Computed values

When W substituting for Ta in Ba2TiTaO6 (Fm-3m) (1 in 4) is calculated with WC (remark: doubtful: it includes the strain energy of another functional's geometry), the substitution energy E_sub is 2.67 eV. We ran PBEsol on a Pt-for-Te substitution (4-fold site) in Ga₂Te₅ (I4/m, #87) (1/20 substitution) and found that its substitution energy E_sub is -0.23 eV. When an O-for-B substitution in TiMoB₄ (P6/mmm, #191) (1/16 substitution) is calculated with r²SCAN+rVV10, the substitution energy E_sub is 0.98 eV. When a Si-for-S substitution (site 3 of 4) in 6R-TaS₂ (1/16 substitution) is calculated with r²SCAN+D3(BJ)+SOC (remark: doubtful: it includes the strain energy of another functional's geometry), the substitution energy E_sub is 4.17 eV. When a Sn-for-Ga substitution (site 2 of 3) in Sr₂Rh₃PtGa₄ (P4̄m2, #115) (1/16 substitution) is calculated with r²SCAN+SOC (remark: doubtful: it includes the strain energy of another functional's geometry), the substitution energy E_sub is 0.31 eV. We ran BEEF-vdW on a Ta-for-Ti substitution in Ti₃AlC (Pm3̄m, #221) (1/24 substitution) and found that its substitution energy E_sub is 0.66 eV. We ran AM05 on a Nb-for-Ta substitution in MgTaRh₂ (P4/mmm, #123) (1/8 substitution) (remark: doubtful: it includes the strain energy of another functional's geometry) and found that its substitution energy E_sub is 0.04 eV. We ran PET-MAD-S 1.6 (machine-learned potential) on a Pb-for-Zn substitution in chalcopyrite ZnSiAs₂ (1/10 substitution) and found that its substitution energy E_sub is 2.12 eV. When a S-for-N substitution in Na₅MoNO₄ (Cmcm, #63) (1/4 substitution) is calculated with mBEEF (remark: doubtful: it includes the strain energy of another functional's geometry), the substitution energy E_sub is -0.08 eV. We ran MACE-MPA-0 (machine-learned potential) on V substituting for Ti (13-fold site) in Ti4Rh3Co (P4/mmm) (1 in 16) and found that its substitution energy E_sub is 0.93 eV. When S substituting for As (site 5 of 6) in Ga5BAs6 (P1) (1 in 24) is calculated with r²SCAN+SOC (remark: doubtful: it includes the strain energy of another functional's geometry), the substitution energy E_sub is 0.03 eV. We ran r2SCAN on Al substituting for B in Pt3B (P2221) (1 in 8) and found that its substitution energy E_sub is 0.02 eV. When a Co-for-Ni substitution (12-fold site) in TiNi₅Si (P4/mmm, #123) (1/20 substitution) is calculated with r²SCAN+rVV10, the substitution energy E_sub is 0.23 eV. When P substituting for S in NaCNS (Pnma) (1 in 8) is calculated with LDA (remark: doubtful: it includes the strain energy of another functional's geometry), the substitution energy E_sub is 2.55 eV. We ran MACE-MPA-0 (machine-learned potential) on a P-for-Si substitution (site 2 of 2) in BaSrMg₂Si₂ (P4mm, #99) (1/16 substitution) and found that its substitution energy E_sub is -1.31 eV. We ran LDA on Sb substituting for Po (site 2 of 2) in Cs3PoSe (P-6) (1 in 6) (remark: doubtful: it includes the strain energy of another functional's geometry) and found that its substitution energy E_sub is 2.24 eV. We ran PBEsol on a Ba-for-Rb substitution in RbCuC₂ (P4₂/mmc, #131) (1/8 substitution) and found that its substitution energy E_sub is -0.86 eV. When an Y-for-Sc substitution (site 1 of 2) in Sc₂GaAl₃N₆ (P4mm, #99) (1/8 substitution) is calculated with HSE06 (remark: doubtful: it includes the strain energy of another functional's geometry), the substitution energy E_sub is 2.08 eV. When an Al-for-Pt substitution in Y₄Rh₃Pt (P4/mmm, #123) (1/4 substitution) is calculated with HSE06 (remark: doubtful: it includes the strain energy of another functional's geometry), the substitution energy E_sub is 2.08 eV. We ran vdW-DF-C09 on a S-for-N substitution (3-fold site) in hexagonal W₂N₃ (1/24 substitution) (remark: doubtful: it includes the strain energy of another functional's geometry) and found that its substitution energy E_sub is -1.39 eV. When a Pd-for-Ge substitution (4-fold site) in Al₆Ge₅ (R3̄c, #167) (1/20 substitution) is calculated with PET-OMAD-S (machine-learned potential), the substitution energy E_sub is -0.25 eV. When a Ge-for-Sn substitution in Sr₂SnO₄ (P4₂/ncm, #138) (1/4 substitution) is calculated with LDA (remark: doubtful: it includes the strain energy of another functional's geometry), the substitution energy E_sub is -0.13 eV. When a Se-for-C substitution in Nb₂AlC MAX phase (P6₃/mmc, #194) (1/8 substitution) is calculated with PBEsol, the substitution energy E_sub is 3.62 eV. We ran r²SCAN+SOC on an I-for-Te substitution (site 1 of 3) in Zr₅Te₆ (P3̄m1, #164) (1/18 substitution) (remark: doubtful: it includes the strain energy of another functional's geometry) and found that its substitution energy E_sub is 0.73 eV.